Computed values

[r²SCAN] ZrTi₂V [P4/mmm]: mean Bader charge (Zr) = 0.04 e, mean Bader charge (Ti) = 0.40 e, mean Bader charge (V) = -0.83 e
[r²SCAN] Ti2Fe2Ir2InGa [P-4m2]: log moment slope with log volume = 1.06, hydrostatic bulk modulus = 178 GPa
[r²SCAN] Y₅Ga₄ [C2/m]: resistivity times mean free path along worst axis = 37.7 ×10⁻¹⁶ Ω m², spin polarisation of current = 37 %
[r²SCAN] KCoTiS3 [P21/m]: formation energy = -1.29 eV/atom
[r2SCAN+U] NaMn3(HPO4)2(PO4) [C2/c]: shear modulus = 41.5 GPa, Young's modulus = 109 GPa, Poisson ratio = 0.31, density = 3.45 g/cm³, hydrostatic bulk modulus = 97.2 GPa, universal anisotropy index = 0.33
[r²SCAN] La₃Mg₂ [I4/mmm]: field gradient Vzz (Mg) = -0.02 ×10²¹ V/m²
[r2SCAN+rVV10] C₆H₇ClN₂O₂ [P1̄]: electrons per atom (filled shells, N 2p) = 2.9, band centre from the valence band top (filled shells, N 2p) = -7.42 eV, electrons per atom (filled shells, Cl 3p) = 5.7, band centre from the valence band top (filled shells, Cl 3p) = -0.62 eV
[r²SCAN] Na₃AlO₃ [P2₁/c]: hole mass (at 15° from [101]) = 6.5 m_e, hole mass (along b) = 12 m_e, hole mass (at 8° from [10−1]) = 49 m_e